| Crystal | Symmetry | System | Method | Remark | Result | experiment |
|---|---|---|---|---|---|---|
| Fe₂Ga₃Al₃ | P2/m, monoclinic | neutral vacant Ga site (Va_Ga) (site 1 of 3), 32-atom supercell, referenced to the pure elements | MACE-MPA-0 (machine-learned potential) | - | formation energy 1.85 eV | - |
| Cr₂F₃Cl₃ | R3, rhombohedral | isolated sheet, number of layers: 2 | rev-vdW-DF2 | - | net magnetic moment 0.75 μB/atom | - |
| As₂Sb₂SeTeS₄ | - | isolated sheet | HSE06@PBE | doubtful | electron affinity 4.61 eV | - |
| GeSi2N4 | P21/m | neutral Cu interstitial, 28-atom cell | PBE | doubtful: the moment doesn't fit the electron count, so bands are partly filled on this k-mesh | net spin moment of the cell 0.541 μB; largest spin moment on one atom 0.148 μB | - |
| WVO₄ | Cmmm, orthorhombic | (100) face, d_slab = 13.3 Å | RPBE | - | calculated band gap 0.00 eV | - |
| GaP | - | (110) face, d_slab = 15.6 Å | MS2 | doubtful: it includes the strain energy of another functional's geometry | surface energy 0.88 J/m2 | surface energy = 1.5 J/m² (single crystal, (110) face, indentation bend fracture) |
| NbSiC₂ | R3m, rhombohedral | N atom occupying a C lattice site (N_C) (3-fold site), 1 of 14 replaced | PBE | - | density of states within about 0.4 eV of the Fermi level 0.436 states/eV per atom | - |
| W₂Mo₂Se₆TeS | P3m1, trigonal | - | PET-OMAD-S+D3(BJ) (machine-learned potential) | - | bulk modulus 74 GPa | - |
| ScGaS₃ | P3m1, trigonal | isolated sheet, number of layers: 3 | LDA | doubtful | work function 7.27 eV | - |
| Pt2S2SeTe | Pm | - | PBE+D3(BJ) | - | lattice constant a 4.750 Å; lattice constant b 3.756 Å; lattice constant c 6.507 Å; β of the conventional cell 90.11 ° | - |
| Ca₃SiO | Imma, orthorhombic | neutral vacant Si site (Va_Si), 30-atom host supercell | PBEsol | doubtful: the moment doesn't fit the electron count, so bands are partly filled on this k-mesh | net spin moment of the cell 0.522 μB; largest spin moment on one atom 0.018 μB | - |
| KCdSb | P4/nmm, tetragonal | neutral vacant K site (Va_K), 24-atom supercell, referenced to the pure elements | PBEsol | - | formation energy 1.58 eV | - |